{"formula": "Ba4As2O", "sg": "I4mm, no. 107", "xc": "r²SCAN", "ordinary refractive index": 2.783, "nc": 2.728}